Formula & Space group & System & Method & Remark & Result \\
\hline
rock salt lead telluride & #225 & holes & r2SCAN with spin–orbit coupling & The undoped crystal's own electrons and holes change the coefficient by 10 μV/K or more up to 10¹⁸ per cm³ at 300 K, up to 10¹⁹ at 600 K and up to 10²⁰ at 900 K, and the second set's often at heavier doping and lower temperature too. Those values hang on the gap, and on giving electrons and holes the same relaxation time. r2SCAN usually makes a gap too narrow. HSE06 gives these bands a gap of 0.19 eV & Seebeck coefficient S at T = 300 K and doping concentration 1e+18 cm⁻³ 240 μV/K; Seebeck coefficient S at T = 300 K and doping concentration 1e+19 cm⁻³ 149 μV/K; Seebeck coefficient S at T = 300 K and doping concentration 1e+20 cm⁻³ 143 μV/K; Seebeck coefficient S at T = 300 K and doping concentration 1e+21 cm⁻³ 51 μV/K \\
LuBiO4 & #13 & electrons & r2SCAN with spin–orbit coupling & The undoped crystal's own electrons and holes change the coefficient by 10 μV/K or more up to 10¹⁸ per cm³ at 900 K, and the second set's often at heavier doping and lower temperature too. Those values hang on the gap, and on giving electrons and holes the same relaxation time. r2SCAN usually makes a gap too narrow. HSE06 gives these bands a gap of 2.06 eV & Seebeck coefficient S at T = 300 K and doping concentration 1e+18 cm⁻³ -347 μV/K; Seebeck coefficient S at T = 300 K and doping concentration 1e+19 cm⁻³ -164 μV/K; Seebeck coefficient S at T = 300 K and doping concentration 1e+20 cm⁻³ -49 μV/K \\
BiZnO2F & P4mm & electrons & HSE06 with spin–orbit coupling & - & Seebeck coefficient S at T = 300 K and doping concentration 1e+18 cm⁻³ -410 μV/K; Seebeck coefficient S at T = 300 K and doping concentration 1e+19 cm⁻³ -215 μV/K; Seebeck coefficient S at T = 300 K and doping concentration 1e+20 cm⁻³ -62 μV/K \\
silver bismuth telluride & #166 & holes & HSE06 with spin–orbit coupling & - & Seebeck coefficient S at T = 300 K and doping concentration 1e+18 cm⁻³ 205 μV/K; Seebeck coefficient S at T = 300 K and doping concentration 1e+19 cm⁻³ 308 μV/K; Seebeck coefficient S at T = 300 K and doping concentration 1e+20 cm⁻³ 167 μV/K; Seebeck coefficient S at T = 300 K and doping concentration 1e+21 cm⁻³ 56 μV/K \\
Sr2H3I & #164 & electrons & HSE06 with spin–orbit coupling & - & Seebeck coefficient S at T = 300 K and doping concentration 1e+18 cm⁻³ -639 μV/K; Seebeck coefficient S at T = 300 K and doping concentration 1e+19 cm⁻³ -441 μV/K; Seebeck coefficient S at T = 300 K and doping concentration 1e+20 cm⁻³ -248 μV/K; Seebeck coefficient S at T = 300 K and doping concentration 1e+21 cm⁻³ -92 μV/K \\
Ba3Al2P4 & #15 & holes & r2SCAN with spin–orbit coupling & - & Seebeck coefficient S at T = 300 K and doping concentration 1e+18 cm⁻³ 494 μV/K; Seebeck coefficient S at T = 300 K and doping concentration 1e+19 cm⁻³ 300 μV/K; Seebeck coefficient S at T = 300 K and doping concentration 1e+20 cm⁻³ 138 μV/K; Seebeck coefficient S at T = 300 K and doping concentration 1e+21 cm⁻³ 49 μV/K \\
BaRh2Si9 & C2/c & holes & HSE06 with spin–orbit coupling & - & Seebeck coefficient S at T = 300 K and doping concentration 1e+18 cm⁻³ 495 μV/K; Seebeck coefficient S at T = 300 K and doping concentration 1e+19 cm⁻³ 307 μV/K; Seebeck coefficient S at T = 300 K and doping concentration 1e+20 cm⁻³ 159 μV/K; Seebeck coefficient S at T = 300 K and doping concentration 1e+21 cm⁻³ 51 μV/K \\
Zr2SeS3 & Pmn21 & holes & HSE06 with spin–orbit coupling & - & Seebeck coefficient S at T = 300 K and doping concentration 1e+18 cm⁻³ 474 μV/K; Seebeck coefficient S at T = 300 K and doping concentration 1e+19 cm⁻³ 287 μV/K; Seebeck coefficient S at T = 300 K and doping concentration 1e+20 cm⁻³ 149 μV/K; Seebeck coefficient S at T = 300 K and doping concentration 1e+21 cm⁻³ 45 μV/K \\